Simulation summary

formula & system & theory & remark & TS Rh···Cl distance (bond cleavage) [angstrom] & abs(ν$_{imag}$) at the TS, rigid slab [cm⁻¹] & Bader charge on the adsorbate in the transition state (net) [e] & zero-point energy correction to the forward activation energy [eV] \\
\hline
decomposition of surface-bound RhCl(CO)$_{2}$ to surface-bound Rh(CO)$_{2}$ and Cl on Rh(111) with 9.9 coadsorbed O atoms per nm² & slab area 1.01 × 10⁻¹⁴ cm² per cell & rev-vdW-DF2 & the layer rearranges into a higher form than its reference, and a lower one may exist; the search may have missed a lower arrangement of the layer & 2.77 & 38 & 0.23 & -0.03 \\